Calculated properties

According to r²SCAN+D3(BJ), a Se_{Te} center (3-fold site) in hexagonal Sb2Te (doped with 8.33% selenium) (remark: doubtful) has an electronic density of states near the Fermi level (within about 0.4 eV) of 0.151 states/eV per atom.